* tetragonal Zr<sub>2</sub>PdGe<sub>2</sub> (zirconium palladium germanide) (P4/mbm): SevenNet-l3i5 (machine-learned potential) bulk modulus 128 GPa